First-principles data

## Cs2Sr(O2)2 in I-42d
DD-r2SCANH with spin-orbit coupling results
calculated band gap: 6.00 eV

## SnF2 in P41212
HSE06 results
calculated band gap: 4.25 eV

## Ca₄VO₅ in No. 166
r2SCAN+U+rVV10 results
calculated band gap: 2.03 eV

## Ba₂AlSi₃ in No. 191
r2SCAN results
calculated band gap: 0.00 eV